Computed values

Formula, Space group, Case, Theory, Remark, Result
trigonal AsCuS2, P3m1, -, GW (G0W0@PBE), -, calculated minimum direct band gap 0.968 eV
cubic perovskite KMgF3, Pm-3m, "+3.6% biaxial strain in the (001) plane, other dimensions held", DFT-PBE, -, ⟨d_NN⟩ 2.230 Å; shortest Mg–X distance (X in the first shell) 2.023 Å; maximum first-shell bond length around magnesium 2.096 Å
monoclinic SnSi5C6, Pm, (001)-plane biaxial strain: -0.75%, PET-MAD-S 1.6 (machine-learned potential), -, mean atomic volume 11 A^3/atom
orthorhombic PdIrSi, Amm2, -, DFT-PBEsol, -, mean atomic volume 14 A^3/atom
monoclinic Ti3SiO8, C2/m, (001)-plane biaxial strain: +1%, DFT-PBEsol, -, maximum first-shell bond length around oxygen 1.980 Å; lattice strain Δd/d_0 of the (001) planes -1.157 %
cubic MgAg2, Fd-3m, -, EAM (force field), -, Hill-averaged shear modulus G_H 27.38 GPa; modulus of elasticity (Hill average) 73.58 GPa; elastic modulus C11 105.9 GPa; elastic modulus C12 64.86 GPa; elastic modulus C44 33.20 GPa; Poisson's ratio from the Hill-averaged bulk and shear moduli 0.344
Ta4VCr2N7, C2/m, -, DFT-PBEsol, doubtful, ρ 11.91 g/cm3; ⟨d_NN⟩ 2.082 Å; a 9.549 Å; unit-cell edge length b 4.258 Å; c-axis length 6.769 Å; β (conventional cell) 98.17 °
tetragonal lutetium orthoniobate, P-4m2, -, DFT-r2SCAN, doubtful, CBM effective mass 0.68 m_0